Simulation summary

When Mn₂CoPtNi₁₂ [I4/mmm] is calculated with r²SCAN, the calculated band gap is 0.0 eV.
When a 2D form of Sb₂Se₂Te [R-3m] (1L nanosheet) is calculated with PBE+D3, the calculated band gap is 0.9 eV.
We ran GGA-PBE on a neutral vacancy on the nickel sublattice (site 2 of 3) in Fe₃CoNi₈ [Cmmm] (24-atom supercell, referenced to the pure elements) and found that its formation energy is 1.7 eV.
We ran r²SCAN on the (11-20) surface of HgCdSTe [R3m] (6.7 Å film) and found that its electron affinity is 4.0 eV.
We ran PBE+D3(BJ) on a sheet of Hf2TeSe3 [P-3m1] (1 layer) (remark: doubtful) and found that its density of states within about 0.2 eV of the Fermi level is 0.100 states/eV per atom.
When a neutral phosphorus-on-niobium antisite defect in NbP [I4₁md] (36-atom host supercell, P-rich regime) is calculated with GGA-PBEsol (remark: doubtful), the formation energy is 1.9 eV.
We ran GGA-PBEsol on a neutral vacancy on the antimony sublattice (5-fold site) in CsSb₂Se₄ [P-1] (28-atom supercell, referenced to the pure elements) and found that its formation energy is 2.1 eV.
When D03 Mg₃La (110) (slab thickness = 10.5 Å) is calculated with PBE+D3 (remark: doubtful: it includes the strain energy of another functional's geometry), the surface energy is 1.1 J/m2.
We ran PW91 on a (11-20)-cut slab of Ga₃Al₂Sb₅ (parent-cubic {110} orientation, thickness of about 9 Å, with replacement of the outermost antimony by phosphorus) and found that its calculated smallest direct gap is 0.640 eV.
When the (001) surface of C49 TiSi2 [Cmcm] (3.6 Å film) is calculated with LDA (remark: doubtful: it includes the strain energy of another functional's geometry), the surface energy is 2.0 J/m2.
We ran r²SCAN on a neutral vacancy on the molybdenum sublattice (site 2 of 3) in TaMoN₂ [P3] (supercell size: 36 atoms) and found that its mean outward shift of the defect site's first shell of neighbours is 0.070 Å and its largest shift of a host atom is 0.116 Å.
When Cs₄Sn₃PbF₁₂ [Im-3m] is calculated with GGA-PBEsol, the calculated band gap is 1.5 eV.
When a neutral vacancy on the niobium sublattice in orthorhombic KNbO₃ (supercell size: 30 atoms) is calculated with GGA-PBEsol (remark: doubtful: it relaxed to a cell whose proportions differ from the given one's by over 8%), the calculated widest gap near the Fermi level is 1.594 eV and the calculated gap between filled and empty levels is 0.900 eV.
We ran GGA-PBE on SrZrNb₂O₈ [C2] and found that its calculated band gap is 3.1 eV.
We ran PET-OMat-S (machine-learned potential) on Ta₂NbV₃N₆ [P-6] and found that its bulk modulus is 297 GPa.
When substitutional titanium on the tantalum site in WC-type TaC (sublattice concentration 1/18) is calculated with MACE-MPA-0 (machine-learned potential), the substitution energy is 0.0 eV.